formula, space group, functional, remark, result
barium tungsten fluoride (BaWF5), "C2/c, no. 15", r2SCAN+U, -, mean electron effective mass 0.61 m_e
intermetallic LaAu2Ga, "P63/mmc, no. 194", r²SCAN, -, states at the Fermi level per eV per atom of its element (La 5d) 0.84; states at the Fermi level per eV per atom of its element (La 4f) 0.096; states at the Fermi level per eV per atom of its element (Au 5d) 0.12; states at the Fermi level per eV per atom of its element (Ga 4s) 0.066; states at the Fermi level per eV per atom of its element (Ga 4p) 0.89
calcium iron silicide (Ca2FeSi2), "C2/m, no. 12", r²SCAN, -, "electrons per atom (filled shells, Fe 3d) 6.7; band centre from the Fermi level (filled shells, Fe 3d) -2.62 eV; electrons per atom (filled shells, Si 3p) 3.7; band centre from the Fermi level (filled shells, Si 3p) -2.27 eV"
CsRbGa3, I4/mmm, r²SCAN, -, energy above hull 5 meV/atom; cohesive energy 2.20 eV/atom; density 4.62 g/cm³
thulium cobalt germanide (Tm3Co2Ge4), "C2/m, no. 12", r²SCAN, "metallic, and in good metals electrons carry most of the heat", bulk over shear modulus 1.68; longitudinal sound speed 4.47 km/s; transverse sound speed 2.58 km/s; mean sound speed 2.86 km/s; Debye temperature 325 K; minimum lattice thermal conductivity 0.78 W/(m K)
potassium yttrium uranium sulfide (K2YUS4), "P2/m, no. 10", HSE, -, calculated least direct gap 0.68 eV
Pd8PtGe2, C2/m, r²SCAN, -, colour CIELAB (L*) 82; colour CIELAB (a*) 1; colour CIELAB (b*) 5; colour CIELAB (C*) 5
intermetallic Co2IrPt, "R-3m, no. 166", r²SCAN, -, net magnetic moment 1.2 μB/atom
zirconium platinum phosphide (Zr6Pt2P), "P-62m, no. 189", r²SCAN, -, permittivity at 633 nm (ε1) -7.1; permittivity at 633 nm (ε2) 20
intermetallic Sc3Cu2Zn4, "C2/m, no. 12", r²SCAN, -, bulk modulus 92 GPa
barium americium tantalum oxide (Ba2AmTaO6), "C2/m, no. 12", r²SCAN, -, calculated least direct gap 0.69 eV; calculated band gap with spin-orbit coupling 0.31 eV
SrCl2F8, "I422, no. 97", r²SCAN, -, calculated band gap 3.9 eV
calcium nickel iridium germanide (CaNiIrGe2), "I-4m2, no. 119", r²SCAN, -, unscreened plasma energy of free electrons 4.46 eV; least unscreened plasma energy over polarisations 4.32 eV; lowest plasmon 16.45 eV; plasmonic quality −ε1/ε2 at 633 nm 0.22; sunlight absorbed by an opaque piece 45 %; daylight through a 10 nm film 40 %
barium cobalt niobium oxide (Ba8CoNb6O24), "P-3m1, no. 164", r2SCAN+U, -, net magnetic moment 0.1 μB/atom
Ta4RuC2, Cmcm, r²SCAN, -, states at the Fermi level 0.44 per eV per atom
intermetallic Hf3Pd12Au, "P4/mmm, no. 123", r²SCAN, -, mean interband ε2 from 800 to 2500 nm 19
Pd4AgSb, C2/m, r²SCAN, -, formation energy -0.3 eV/atom
Ca2RhGa7, P-4m2, r²SCAN, -, mean Bader charge (Ca) 1.39 e; mean Bader charge (Rh) -0.91 e; mean Bader charge (Ga) -0.27 e
europium yttrium selenide (EuY2Se4), "Pnma, no. 62", r2SCAN+rVV10, -, nearest neighbours (Y–Se) 2.79 Å; nearest neighbours (Eu–Se) 3.14 Å
intermetallic SrCaZnSn, "F-43m, no. 216", HSE, -, calculated band gap 0.2 eV
thallium indium bromide (Tl2In3Br5), "C2/m, no. 12", r2SCAN+SOC, -, valence spin splitting 0.00 meV; valence spin splitting coefficient α 0.00 eV Å; conduction spin splitting 0.00 meV; conduction spin splitting coefficient α 0.00 eV Å
intermetallic CaSn7, "Fm-3m, no. 225", r²SCAN, -, interband ε2 (0.5 eV) 364; interband ε2 (0.75 eV) 202; interband ε2 (1 eV) 86; interband ε2 (1.25 eV) 48; interband ε2 (1.5 eV) 32; interband ε2 (2 eV) 21
potassium silver chloride (K4Ag3Cl10), "I4/mmm, no. 139", r2SCAN+rVV10, -, interband ε2 (3 eV) 0.28; interband ε2 (5 eV) 0.03
C15H13N3O4, "P21, no. 4", r2SCAN+rVV10, -, hole mass (along b) 4.9 m_e; hole mass (at 24° from [101]) 48 m_e
cerium gadolinium sulfide (CeGd3S4), "C2/m, no. 12", r²SCAN, -, states at the Fermi level 0.52 per eV per atom
zirconium nickel sulfide (Zr6NiS2), "P-62m, no. 189", r²SCAN, -, interband ε2 (0.5 eV) 64; interband ε2 (0.75 eV) 46; interband ε2 (1 eV) 42; interband ε2 (1.25 eV) 40; interband ε2 (1.5 eV) 35; interband ε2 (2 eV) 25
europium uranium bromide (EuUBr6), "C2/c, no. 15", r2SCAN+rVV10, -, "sizes of spin moments (with spin-orbit coupling, Eu) 6.66 μB; sizes of spin moments (with spin-orbit coupling, U) 2.01 μB; net spin moment (with spin-orbit coupling) 2.14 μB per formula unit"
intermetallic Ca3Pd4Zn2, "C2/m, no. 12", r²SCAN, -, interband ε2 (3 eV) 6.7; interband ε2 (5 eV) 4.2
indium aluminum chromium oxide (In2AlCrO6), "R3, no. 146", HSE, -, calculated least direct gap 4.07 eV
gold scandium oxide (AuScO2), "P63/mmc, no. 194", r2SCAN+SOC, -, valence spin splitting 0.00 meV; valence spin splitting coefficient α 0.00 eV Å; conduction spin splitting 0.00 meV; conduction spin splitting coefficient α 0.00 eV Å
Ni8N, Fm-3m, r²SCAN, -, "electrons per atom (filled shells, Ni 3d) 8.8; band centre from the Fermi level (filled shells, Ni 3d) -2.11 eV; electrons per atom (filled shells, N 2p) 4.2; band centre from the Fermi level (filled shells, N 2p) -7.56 eV"
aluminum tin selenide (AlSn4Se6), "P1, no. 1", r2SCAN+rVV10 shifted to the HSE06 gap, -, calculated onset above band gap 0.42 eV; onset of direct absorption at 10 per μm 1.98 eV; direct absorption at 589 nm 16 per μm; efficiency of an ideal solar cell 0.5 μm thick by direct absorption 19.7 %